H_i in a-In2O3, structure 2, 180 atoms per cell by r²SCAN + transition-state theory (remark: a learned potential made the glass; not checked against measurements) => hydrogen/deuterium diffusion coefficient ratio, D_H/D_D, at 100 °C 1.3, hydrogen/deuterium diffusion coefficient ratio, D_H/D_D, at 200 °C 1.4, hydrogen/deuterium diffusion coefficient ratio, D_H/D_D, at 300 °C 1.5, hydrogen/deuterium diffusion coefficient ratio, D_H/D_D, at 400 °C 1.5
NiSc (Pm-3m) by HSE06 (remark: not checked against measurements; this method has a lower state, which isn't used) => total Fermi surface area, summed over both spins 42.5 Å⁻², average Fermi velocity 7.95 ×10⁵ m/s, electronic density of states at the Fermi energy, N(E_F) 0.524 states/(eV atom)
the reaction Ir(acac)3* → Ir(CH3C(O)CC(CH3)O)(acac)2* + H* on Ir(111), acac: acetylacetonate by RPBE//rev-vdW-DF2 (remark: this method puts whole depositions too far uphill) => energy of reaction with all species adsorbed separately 0.07 eV
Si3N4 (amorphous, 4.3 NH2 + 4.3 NH per nm²), In atom (in C2H6In; bonded to 2 C, and to 2 N of the surface) of reacted InMe3 (split into C2H6In (on N) and CH3 (on Si)), surface coverage 0.86 nm⁻² by r²SCAN ΔSCF on r²SCAN+rVV10 geometries (remark: not checked against measurements; one small patch, and a learned potential made the glass; the surface is metastable, as it has a lower form; other products may be lower) => In 3d5/2 chemical shift with respect to In bonded to 3 C in trimethylindium (TMI) vapor -1.44 eV, initial-state part of the In 3d5/2 shift (relative to In bonded to 3 C in gaseous InMe3) -0.24 eV, final-state (screening) part of the In 3d5/2 shift (relative to In bonded to 3 C in gaseous InMe3) -1.20 eV
low quartz (silica), C_Si-Cu_i associate, charge 0, spin 1/2, about C2 symmetry, nucleus: Si with 4 O at 1.58 to 1.63 Å, 3.09 Å from the atom with the most spin, mean of 2 alike by PBEsol on HSE06 geometries (remark: the isotropic part lacks core polarization) => ²⁹Si isotropic hyperfine coupling constant 1.46 MHz, A_dip(²⁹Si) (A∥ = A_iso + 2A_dip) -0.94 MHz
*ScCl2 → *ScCl + *Cl on the Al/Sc-terminated Al3Sc(111) facet by harmonic transition-state theory on RPBE//rev-vdW-DF2 => 200 °C forward rate constant, log10(k/s⁻¹) 3.0, 300 °C forward rate constant, log10(k/s⁻¹) 4.7, 400 °C forward rate constant, log10(k/s⁻¹) 5.9, log10 of the site-normalized backward rate constant in s⁻¹ at unit coverages, 300 °C 12.5
gaseous Al(CH3)2F, 10 Pa mixed with 100 Pa of N2 by unimolecular rate theory on ωB97M-V//PBE0-D3(BJ) (remark: this method missed its lab check on main-group rates) => log10(k_max / s⁻¹) for total one-step unimolecular decomposition at 100 °C, with k_max an upper bound -32.2, log10(k_max / s⁻¹) for total one-step unimolecular decomposition at 200 °C, with k_max an upper bound -21.6, log10(k_max / s⁻¹) for total one-step unimolecular decomposition at 300 °C, with k_max an upper bound -14.7, log10(k_max / s⁻¹) for total one-step unimolecular decomposition at 400 °C, with k_max an upper bound -9.9, lower bound on the temperature at which the total one-step unimolecular decomposition rate reaches 0.01 s⁻¹ 670 °C
bare θ-TaN(0001), ending in Ta, etch step HBr(g) → Br (on 3 Ta) + H (on 3 Ta) (HBr breaking its H-Br bond), 0.89 nm² cell by r²SCAN+rVV10 (remark: not checked against measurements; its electronic state is in doubt; the surface is metastable, as it has a lower form) => product energy with respect to the separated reactants -4.31 eV
gas-phase dissociation SnMe3(acac)⁺ → SnMe2(acac) + CH3⁺, acac: acetylacetonato by ωB97M-V//ωB97X-D3(BJ) (remark: not checked against measurements) => dissociation energy at 0 K 5.10 eV
atomic boron overlayer on the cobalt (0001) surface, supercell area of 0.85 nm² by r²SCAN+rVV10//rev-vdW-DF2 (remark: not checked against measurements; lies above a mixture of thinner and denser layers in rev-vdW-DF2; its magnetic state may differ from rev-vdW-DF2's; may be far too high, as forms that rebuild the surface were set aside) => ΔE_f per adsorbate at 12.9 nm^-2 vs. BH3(g) and H2(g), mean -1.06 eV
α-arsenic triselenide, Ge_Se, 4e position, CN = 2 (As), average neighbour distance 2.43 Å by DD-RSH-CAM (remark: a charge may not be stable) => zero-phonon line energy E_ZPL for capture of a hole by the defect with charge -1 1.34 eV, Franck–Condon shift for hole capture at charge -1 0.78 eV, ⟨ħω⟩ (h⁺ capture, initial q = -1) 8 meV, lower limit of the Huang-Rhys parameter for hole capture at q = -1 100.1, classical energy barrier for hole capture by multiphonon emission at charge -1 0.10 eV, free-to-bound emission peak (radiative hole capture, initial q = -1) 0.56 eV
Cl_i in a-InGaZnO4, for E_F at the CB minimum and ½Cl2 as the reservoir, at the position where Cl settles at charge -1 as chloride, with bond distances to Zn of 2.30, 2.51 and 2.68 Å by r²SCAN (remark: a learned potential made the glass; not checked against measurements; one site in one model) => E_form, charge state -1 -0.48 eV
gaseous WF5(OiPr), name: pentafluoro(isopropoxo)tungsten by PBE0-D3(BJ)//ωB97X-D3(BJ) (remark: not checked against measurements) => ionization energy without geometry relaxation 11.73 eV, vertical electron affinity (VEA) 1.75 eV, EA_adiab 2.26 eV, VDE of the anion 2.90 eV
clean Ru(0001), benzotriazole adsorbed, surface cell area 1.01 nm² by transition-state theory on rev-vdW-DF2//r²SCAN+rVV10 (remark: this method missed its lab check on desorption) => Arrhenius activation energy of molecular desorption at 250 °C 2.76 eV, log10 k_des (k_des in s⁻¹) for desorption of the intact molecule at 150 °C -13.5, log10 k_des (k_des in s⁻¹) for desorption of the intact molecule at 250 °C -7.2, log10 k_des (k_des in s⁻¹) for desorption of the intact molecule at 350 °C -3.0, log10 k_des (k_des in s⁻¹) for desorption of the intact molecule at 450 °C 0.1
gaseous Pb(OH)2, name: dihydroxolead by CCSD(T)//ωB97X-D3(BJ) (remark: not checked against measurements) => ionization energy without geometry relaxation 10.11 eV, adiabatic ionization energy (AIE) 9.64 eV, vertical electron affinity (VEA) 0.46 eV, EA_adiab 0.72 eV, VDE of the anion 0.99 eV
wurtzite aluminum nitride, Mn_Al, charge state -1, 5 unpaired electrons by r²SCAN + T-matrix (remark: not checked against measurements; the defect's scattering is probably a little low; a weak resonance can come from the cell's size; leaves out scattering by the defect's spin or reorientation) => resonant frequency of phonon–defect scattering 5.0 THz
Ge(001)-2×1:H (otherwise fully H-covered) at +1.5% in-plane strain, reaction Cl* + H* → HCl(g) (recombinative desorption) with one atom from each of two neighbouring top atoms that aren't dimerised (GeH-Cl and GeH-H), 2.64 nm² supercell by HSE06-D3(BJ)//r²SCAN+rVV10 (remark: not checked against measurements) => reaction energy including product desorption 0.60 eV, reaction energy to the adsorbed products, before desorption 0.41 eV, desorption energy of the volatile product 0.19 eV
an isolated pair of neutral Hf and W atoms, lowest electronic state found, relative to the separate atoms by scalar-relativistic LDA (remark: not checked against measurements) => E_int at R = 0.4 Å 10102.7 eV, E_int at R = 0.45 Å 7037.1 eV, E_int at R = 0.5 Å 4948.0 eV, E_int at R = 0.6 Å 2509.9 eV, E_int at R = 0.7 Å 1338.4 eV, E_int at R = 0.8 Å 749.3 eV
gas-phase dissociative electron attachment e⁻ + BiMe2 → BiMe⁻ + CH3 by CCSD(T)//ωB97X-D3(BJ) (remark: not checked against measurements) => thermochemical threshold E_th(0 K) 0.67 eV
near-interface Si dangling bond (back bonds: 2 Si, 1 O) in a Hf0.5Zr0.5O2/SiO2/Si(001) stack, 0.5 Å into the Si from interface 4, the lower (001) face of Si against SiO2, Fermi level at the VBM of Si, against H2 molecules by r²SCAN (remark: one site in one model; not checked against measurements) => defect formation energy with the hydrogen-passivated site as the starting structure, charge +1 1.34 eV, defect formation energy with the hydrogen-passivated site as the starting structure, charge 0 1.32 eV, defect formation energy with the hydrogen-passivated site as the starting structure, charge -1 2.16 eV
otherwise H-covered Si(001)-2×1, band of the rock of SiH2 bonded to Cl and Si (mixed with the motion of the slab's own bonds; one mode per cell) at the reacting site after the step SiH2Cl2(g) → SiH2Cl* + Cl* (at the two atoms of one dimer (bare Si and bare Si)), 2.4 nm² cell by r²SCAN+rVV10 (remark: the product may have lower forms) => contribution of the assigned motion to the band 56 %
clean AlAs(110), band of the skeletal bend at C bonded to As and three C (mixed with the bend of AsH bonded to Al and C; bend of AsH bonded to three Al; the 2nd highest in wavenumber of 3 such; one mode per cell) at the reacting site after the step AsH2C(CH3)3(g) → AsHC(CH3)3* + H* (at two bonded surface atoms (bare Al and bare As)), 1.4 nm² cell by PBEsol (remark: not checked against measurements; the product may have lower forms) => infrared intensity I_⊥ (per cell, field perpendicular to the surface plane) 0.2 km/mol
diamond(111), with one H on each top C atom by HSE06 ΔSCF on r²SCAN+rVV10 geometries => interior C 1s BE (depth ≈ 2 Å, vs. E_vac, one-point calibration to experiment) 288.22 eV
gas-phase reaction GaMe3(py) → GaMe3 + pyridine, py: pyridine by a collision-limit estimate on ωB97M-V//PBE0-D3(BJ) (remark: not checked against measurements) => maximum possible log10 k∞ at 200 °C, k∞ in s⁻¹ 9.8, maximum possible log10 k∞ at 300 °C, k∞ in s⁻¹ 11.2, maximum possible log10 k∞ at 400 °C, k∞ in s⁻¹ 12.2
4H-silicon carbide (P63mc), Ga_i, lowest-energy state along the hop path by r²SCAN (remark: a rival form or path lies close; not checked against measurements) => relaxation volume at charge +3, Fermi level at the top of the valence band 12.8 Å^3, relaxation volume for q = +3, E_F at the CBM 13.9 Å^3
ZB indium phosphide, Sb_In, neutral charge state, defect density 1×10²⁰ cm⁻³ by HSE06 (partly with r²SCAN force constants) + T-matrix and Boltzmann transport (remark: the same calculation in r2SCAN missed its lab check; from a small supercell, whose images affect the defect strongly; the force constants are rough) => κ_L (300 K, defect mass perturbation only) 70.6 W/m·K, LTC at 300 K with the defect modelled solely by changes in interatomic force constants 18.4 W/m·K
gaseous FeI⁻, quintet, anion of: iron monoiodide by ωB97X-D3(BJ) => E_ZPE 0.011 eV, harmonic vibrational frequency 177 cm-1
dissociative electron capture by gaseous SnOCl2 to give SnCl2⁻ and atomic oxygen by ωB97M-V//ωB97X-D3(BJ) (remark: not checked against measurements) => thermochemical threshold E_th(0 K) 0.58 eV
the reaction BHF2* → BHF* + F* on Mo(110) by RPBE//rev-vdW-DF2 => E_a from the adsorbed reactant 0.30 eV, energy of the activated complex relative to the reactant in the gas phase -0.22 eV
amorphous In-Ga-Zn oxide (In:Ga:Zn = 1:2:1), Ga atom (neighbours O at 1.80, 1.85 and 1.86 Å; H at 1.58 Å; nearest metal Zn at 2.98 Å; 1.58 Å from the defect) at an O vacancy holding one H (charge -1; as H on metal; the missing O was bonded to 3 Ga; nearest metals Ga at 1.4 Å, Zn at 2.0 Å, Ga at 2.3 Å, Zn at 3.0 Å and Ga at 3.2 Å) by r²SCAN (remark: such values missed their lab check; a learned potential made the glass; metals trap two of the electrons, and in HSE06 such forms are almost never as stable as charge +1) => ⁷¹Ga C_Q 9.6 MHz, η_Q 0.74
R-type MoSe2/WSe2 heterobilayer (MoSe2 on top) with AbA CaC stacking, stacking labeled bottom to top, anions in uppercase, strained to a common lattice constant, applied out-of-plane field D/ε0, positive upward, fixed atomic positions by LDA (remark: not checked against measurements) => out-of-plane electronic polarizability per unit area divided by ε_0 (slope of potential step vs. field) 11.24 Å
Al on Si's site with added H near the interface of nitrided SiO2 on the polar faces of 4H-SiC, 3.1 Å into the 4H-SiC from interface 1, the Si face, (0001), of 4H-SiC against nitrided SiO2 by r²SCAN (remark: one site in one model; not checked against measurements) => binding energy (positive if bound) relative to interstitial H 4.9 Å into the 4H-SiC (Fermi level at the VBM of 4H-SiC) 1.70 eV, binding energy (positive if bound) relative to interstitial H 4.9 Å into the 4H-SiC (Fermi level at mid-gap of 4H-SiC) 1.70 eV, binding energy (positive if bound) relative to interstitial H 4.9 Å into the 4H-SiC (Fermi level at the CBM of 4H-SiC) -0.74 eV